compound & space group & functional & energy of formation [eV per atom] \\
\hline
Au1 Zn11 Zr1 & C2/m, #12 & r2SCAN meta-GGA & -0.17 \\
Br6 Ce1 Mg1 Tl1 & P-31c, #163 & r2SCAN+U & -1.76 \\
Au1 Ga1 Ti2 & P4/mmm, #123 & r2SCAN meta-GGA & -0.48 \\
Ir3 Mn1 Y2 & P63/mmc, #194 & r2SCAN meta-GGA & -0.81 \\
BaScBSe4 & P21/m & r2SCAN meta-GGA & -1.41 \\
Au1 N1 Zr2 & Cmcm, #63 & r2SCAN meta-GGA & -1.32 \\
Nb1 Pd2 Pt1 & I4/mmm, #139 & r2SCAN meta-GGA & -0.54 \\
Au5Ga2Bi2 & P-1 & r2SCAN meta-GGA & -0.03 \\